Simulation summary

Crystal & Space group & System & Functional & Maximum power factor divided by relaxation time at room temperature [×10¹⁰ W/(m K² s)] & Maximum power factor divided by relaxation time at 600 K [×10¹⁰ W/(m K² s)] & Maximum power factor divided by relaxation time at 900 K [×10¹⁰ W/(m K² s)] \\
\hline
hafnium zirconate (HfZrO₄) & I4₁md, tetragonal & p-type conduction & r2SCAN + SOC & 5.8 & 16 & 31 \\
B₆CaHfO₁₈Sr₆ & R3̄, rhombohedral & n-type carriers & HSE06 + SOC & 2.8 & 6.2 & 7.9 \\